First-principles data

When the etch step F2(g) → F (on a further Si and a further Si) + F (on the site's own Si), with the surface's Si-Si and Si-Si parted (the first reaction of F2 near the Si-Si dimer bond of (*O)(*Si)(*SiH)SiH; O inserted in one of its back bonds) on Si(100)-(2×1) passivated with one H per dimer atom (two per dimer) (1.18 nm² surface cell) is calculated with r2SCAN+rVV10 (remark: not checked against measurements), the reaction energy (from the separated reactants to the product) is -6.19 eV.

When the reaction O-Hf(C5H5)(NMe2)2* + O3 → O-Hf(C5H5)(NMe2)(NMeCH2-OOOH)* (oxidant's insertion; following O-H* + HfCp(NMe2)3 → O-Hf(C5H5)(NMe2)2* + HNMe2; the grafted Hf is bonded to two O of the surface) on hydroxylated HfO₂ (monoclinic) (-111), 2.3 terminal + 2.3 bridging OH/nm^2 (1.31 nm² surface cell) is calculated with r2SCAN+rVV10 (remark: not checked against measurements), the reaction energy (from the separated reactants to the product) is -2.15 eV and the reaction energy (from the separated reactants to the product, at the best site found) is -2.58 eV.

When the reaction Ru(cymene)(tmm)* → Ru(cyclo[C(CH(CH3)2)CHCHC(CH2)CHCH])(tmm)* + H* on Ru(0001) (cymene: p-cymene, tmm: trimethylenemethane) is calculated with optB88-vdW//rev-vdW-DF2 (remark: this method puts whole depositions too far uphill), the reaction energy (each species adsorbed separately) is -2.93 eV.

When the reaction Ni(EtCp)* + H* → Ni* + EtCpH* on Ni(111) (EtCpH: 1-ethylcyclopentadiene) is calculated with RPBE//rev-vdW-DF2 (remark: this method puts whole depositions too far uphill), the reaction energy (each species adsorbed separately) is 1.48 eV.

When the reaction Mo(PhEt)2 → Mo(PhEt)* + PhEt (Mo(PhEt)2 = bis(ethylbenzene)molybdenum) on a-Si₃N₄ with 4.3 NH₂/nm² and 4.3 NH/nm² (1.16 nm² supercell) is calculated with optB88-vdW//r2SCAN+rVV10 (remark: not checked against measurements; a structure isn't fully relaxed; its edge-sharing tetrahedra may be unusually reactive; one patch of a glass that a learned potential made; the slab has a lower form), the reaction energy (from the separated reactants to the separated products) is 0.89 eV.

When the reaction NH2* + O* → NH* + OH* on Ir(211) is calculated with RPBE//rev-vdW-DF2 (remark: not checked against measurements), the reaction energy (each species adsorbed separately) is 0.41 eV.

When the elementary step CH₂CNCH₂* → CH₂N* + CH₂C* on RhAl(110) with mixed Al/Rh termination is calculated with optB88-vdW//rev-vdW-DF2 (remark: not checked against measurements), the reaction energy (each species adsorbed separately) is 0.01 eV.

When the reaction AlH(N(CH3)3)* → Al(N(CH3)3)* + H* on Mo(110) is calculated with r2SCAN+rVV10//rev-vdW-DF2 (remark: this method puts whole depositions too far uphill), the reaction energy (each species adsorbed separately) is -0.23 eV.

We ran optB88-vdW//rev-vdW-DF2 on Al(C₂H₅)₂(acac)* → Al(C₂H₅)₂* + acac* on NiAl(110) (Al/Ni termination) (acac: acetylacetonate) (remark: this method puts whole depositions too far uphill) and found that its reaction energy (each species adsorbed separately) is 0.42 eV.

We ran rev-vdW-DF2 on the reaction Al(N(CH3)2)2(Me-amd)* → Al(N(CH3)2)2* + Me-amd* on Al/Sc-terminated Al3Sc(111) (Me-amd: N,N'-dimethylacetamidinate) (remark: this method puts whole depositions too far uphill) and found that its reaction energy (each species adsorbed separately) is -0.31 eV.

We ran RPBE//rev-vdW-DF2 on the Langmuir–Hinshelwood step Al(CH₃)₃Cl* + Rh(PF₃)₂* → Rh(CH₃)(PF₃)₂* + Al(CH₃)₂Cl* on Rh(211) (remark: this method puts whole depositions too far uphill; a pose with a barely broken bond is lower) and found that its reaction energy (each species adsorbed separately) is -0.62 eV.

We ran optB88-vdW//r2SCAN+rVV10 on the reaction O-H* + Hf(MeCp)2Me(OMe) → O-Hf(MeCp)2Me* + MeOH (Hf(MeCp)2Me(OMe) = methoxo(methyl)bis(methylcyclopentadienyl)hafnium) on a-Al₂O₃ slab with 7.2 surface OH per nm² (2.22 nm² supercell) (remark: not checked against measurements; one patch of a glass that a learned potential made; the slab has a lower form) and found that its reaction energy (from the separated reactants to the adsorbed products) is -1.59 eV, its reaction energy (from the separated reactants to the separated products) is -0.97 eV and its desorption energy of the gaseous product is 0.62 eV.